Simulation summary

formula  symmetry  system  method  remark  result
CsRbOs4O12  No. 119  -3% biaxial strain parallel to (001), zero out-of-plane strain  MACE-MPA-0 (machine-learned potential)  doubtful  E(ε) − E(0) 23.69 meV per atom; average in-plane normal stress (+ tensile, − compressive) -8.838 GPa
In3GaSe2S2  P3m1  +3% biaxial strain in the (0001) plane  PET-MAD-S 1.6+D3(BJ) (machine-learned potential)  -  E(ε) − E(0) 13.52 meV per atom; average in-plane normal stress (+ tensile, − compressive) 2.591 GPa
BaPt5  No. 191  biaxial ε∥ = +0.75%, (0001) plane  SevenNet-0 (machine-learned potential)  -  E(ε) − E(0) 1.157 meV per atom; average in-plane normal stress (+ tensile, − compressive) 1.211 GPa
Ti3V2N5  No. 166  uniaxially strained by +3% along [0001], zero transverse strain  PET-OMAD-S (machine-learned potential)  -  E(ε) − E(0) 10.36 meV per atom; longitudinal stress in uniaxial tension (+) or compression (−) 12.32 GPa
Ag4CuAl5  No. 187  uniaxially strained by -2.25% along [0001], zero transverse strain  PBEsol  doubtful  E(ε) − E(0) 5.744 meV per atom
Ga4SbP3As2  No. 8  biaxial ε∥ = -1%, (001) plane  PBEsol  -  E(ε) − E(0) 1.294 meV per atom; average in-plane normal stress (+ tensile, − compressive) -0.854 GPa
PbSnSSe  No. 160  biaxial ε∥ = -1.6%, (0001) plane  PBEsol  -  E(ε) − E(0) 3.533 meV per atom; average in-plane normal stress (+ tensile, − compressive) -1.316 GPa
CsSnClI2  No. 47  biaxial ε∥ = +0.5%, (001) plane  PBEsol  -  E(ε) − E(0) 0.168 meV per atom; average in-plane normal stress (+ tensile, − compressive) 0.193 GPa
GeSc2SeTe3  No. 44  -0.8% strain applied along the [010] axis  PBE  -  E(ε) − E(0) 0.659 meV per atom; longitudinal stress in uniaxial tension (+) or compression (−) -0.949 GPa
3C-carborundum  No. 216  biaxial ε∥ = -1%, (001) plane  EDIP (force field)  -  E(ε) − E(0) 2.913 meV per atom; average in-plane normal stress (+ tensile, − compressive) -4.570 GPa
CaNiSi2O6  No. 15  uniaxially strained by +2% along [001], zero transverse strain  rigid-ion Morse (force field)  -  E(ε) − E(0) 3.199 meV per atom; longitudinal stress in uniaxial tension (+) or compression (−) 4.520 GPa
Ba3TaTi2O9  No. 123  shear strain of +2.25% between the [100] and [001] directions  SevenNet-l3i5 (machine-learned potential)  -  E(ε) − E(0) 1.933 meV per atom; shear stress σs 2.033 GPa
δ-molybdenum mononitride  No. 186  -3% strain applied along the [0001] axis  PET-OMAD-S (machine-learned potential)  -  E(ε) − E(0) 14.00 meV per atom; longitudinal stress in uniaxial tension (+) or compression (−) -15.41 GPa
AgCoAl  No. 107  biaxial ε∥ = +1.5%, (001) plane  MACE-MPA-0 (machine-learned potential)  -  E(ε) − E(0) 2.069 meV per atom; average in-plane normal stress (+ tensile, − compressive) 1.534 GPa
tetradymite-type Sb2SeTe2  -  biaxial ε∥ = -1.6%, (0001) plane  vdW-DF-C09  -  E(ε) − E(0) 3.864 meV per atom; average in-plane normal stress (+ tensile, − compressive) -1.298 GPa
TiBiFe2O6  No. 146  biaxial ε∥ = +3%, (0001) plane  PBEsol  doubtful  E(ε) − E(0) 14.98 meV per atom
ferroelectric LiNbO3  R3c  -2.4% biaxial strain in the (11-20) plane  PBE  -  E(ε) − E(0) 9.610 meV per atom; average in-plane normal stress (+ tensile, − compressive) -5.949 GPa
LiFeN  No. 186  uniaxially strained by +1.5% along [0001], zero transverse strain  MACE-MPA-0 (machine-learned potential)  doubtful: it relaxed to a cell whose proportions differ from the given one's by over 8%  E(ε) − E(0) 0.705 meV per atom; longitudinal stress in uniaxial tension (+) or compression (−) 1.396 GPa
Pt3NiSi4  No. 26  +1.5% biaxial strain parallel to (001), zero out-of-plane strain  PBE  doubtful  E(ε) − E(0) 7.545 meV per atom
Al3As2Sb  No. 44  biaxial ε∥ = -1%, (001) plane  SevenNet-l3i5 (machine-learned potential)  -  E(ε) − E(0) 1.345 meV per atom; average in-plane normal stress (+ tensile, − compressive) -0.825 GPa
Cs3TaO8  No. 121  +3% biaxial strain parallel to (110), zero out-of-plane strain  LDA  -  E(ε) − E(0) 5.892 meV per atom; average in-plane normal stress (+ tensile, − compressive) 2.069 GPa
L10 NiCu  P4/mmm  -1% uniaxial strain along [110]  PET-OMat-S (machine-learned potential)  -  E(ε) − E(0) 0.319 meV per atom; longitudinal stress in uniaxial tension (+) or compression (−) -0.926 GPa
YSc4N5  No. 166  -1% strain applied along the [0001] axis  PBEsol  -  E(ε) − E(0) 1.460 meV per atom; longitudinal stress in uniaxial tension (+) or compression (−) -3.769 GPa
Sr2RuSnO6  I4/m  -1.6% biaxial strain in the (001) plane  MACE-MPA-0 (machine-learned potential)  -  E(ε) − E(0) 4.944 meV per atom; average in-plane normal stress (+ tensile, − compressive) -3.877 GPa
Sn4S5Se3  P3m1  -1.5% biaxial strain in the (0001) plane, other dimensions held  PBE+D3(BJ)  -  E(ε) − E(0) 5.236 meV per atom; average in-plane normal stress (+ tensile, − compressive) -2.372 GPa
BiSbGa2Te6  -  sheet, biaxial in-plane strain ε = +1.5%  PBE  -  E(ε) − E(0) 2.520 meV per atom; average in-plane stress (tensile positive) 0.913 N/m
tetragonal tungstia  No. 130  biaxial ε∥ = +3%, (100) plane  PBE  -  E(ε) − E(0) 12.33 meV per atom; average in-plane normal stress (+ tensile, − compressive) 5.048 GPa
HfZrV2Si2Ge2  Pmm2  -0.75% uniaxial strain along [001]  PBEsol  doubtful  E(ε) − E(0) 0.194 meV per atom
NbMo  No. 65  biaxial ε∥ = -1.5%, (100) plane  PET-OMat-S (machine-learned potential)  -  E(ε) − E(0) 8.526 meV per atom; average in-plane normal stress (+ tensile, − compressive) -5.490 GPa
BiSbS3  -  sheet, biaxial in-plane strain ε = +1.5%  SCAN  -  E(ε) − E(0) 3.807 meV per atom; average in-plane stress (tensile positive) 1.425 N/m
GaAl2As3  No. 119  -1% strain applied along the [001] axis  GFN1-xTB (tight binding)  -  E(ε) − E(0) 0.318 meV per atom; longitudinal stress in uniaxial tension (+) or compression (−) -0.466 GPa
Co3NiSi8  No. 47  +3% strain applied along the [100] axis  GFN1-xTB (tight binding)  -  E(ε) − E(0) 4.773 meV per atom; longitudinal stress in uniaxial tension (+) or compression (−) 3.876 GPa